ZrTi3Sb2P2 [P3m1] by DFT-r2SCAN → ħω_p,a 2.3 eV, plasma energy along the c axis 1.9 eV
SnZn2Rh3 [P-3m1] by PBEsol+SOC → ω_p 4.5 eV, root mean square electron velocity on the Fermi surface 0.64 ×10⁶ m/s, ω_log 15 meV, root-mean-square phonon energy ħω_2 weighted by electron–phonon coupling 19 meV, EPC constant λ × second moment of the phonon energy ⟨ω²⟩ 24 meV², median phonon energy weighted by α²F(ω)/ω 16 meV
WSi [P4/nmm] by PBEsol+SOC → ω_p 3.1 eV, root mean square electron velocity on the Fermi surface 0.54 ×10⁶ m/s, ω_log 22 meV, root-mean-square phonon energy ħω_2 weighted by electron–phonon coupling 27 meV, EPC constant λ × second moment of the phonon energy ⟨ω²⟩ 110 meV², median phonon energy weighted by α²F(ω)/ω 20 meV
Ga5PtSc3 [P-62m] by PBEsol+SOC → ω_p 2.6 eV, root mean square electron velocity on the Fermi surface 0.42 ×10⁶ m/s, ω_log 19 meV, root-mean-square phonon energy ħω_2 weighted by electron–phonon coupling 23 meV, EPC constant λ × second moment of the phonon energy ⟨ω²⟩ 82 meV², median phonon energy weighted by α²F(ω)/ω 23 meV